DFT results

Task: estimate the HSE06 + SOC result for SnBa3P3 (space group #14).
Answer: intrinsic thermopower at 900 K 333 uV/K

Q: What does HSE06 + SOC give for rhodium silicide (RhSi) (space group #14)?
A: The undoped Seebeck coefficient along the best-conducting direction at 300 K is -4 uV/K, the undoped Seebeck coefficient along the best-conducting direction at 600 K is -9 uV/K, the undoped Seebeck coefficient along the best-conducting direction at 900 K is -19 uV/K, the zero-doping Seebeck coefficient at 300 K in the second most conductive principal direction is -35 uV/K, the zero-doping Seebeck coefficient at 600 K in the second most conductive principal direction is -52 uV/K and the zero-doping Seebeck coefficient at 900 K in the second most conductive principal direction is -57 uV/K.